r2SCAN+rVV10 predicts that an unsupported 7-cation-layer slab model of the (01-12) surface of α-Ga2O3 (corundum, R-3c) (indexed with a = 5.0 Å, b = 5.0 Å, c = 13.4 Å, no adsorbates) (remark: not checked against measurements) has an ECoN in cation layer 7 (numbered from the side with the higher vacuum level) of 4.7.
r²SCAN gives Si_S in hawleyite (CdS) a shortest Si–S bond length, q = +4 of 2.20 Å, a Δr(Si) from the lattice site, q = +4 of 2.48 Å, a shortest Si–S bond length, q = +2 of 2.19 Å and a Δr(Si) from the lattice site, q = +2 of 2.62 Å.